Crystal & Space group & Case & Theory & Result \\
\hline
SnAgGe & F4̄3m, #216 & - & r2SCAN+rVV10 & calculated electronic band gap 0.00 eV \\
RuCoNiAl₃ & P4mm, #99 & -1% biaxial strain in the (001) plane & r²SCAN & E_strained − E_unstrained 2.683 meV per atom; average in-plane stress (tensile positive) -3.620 GPa \\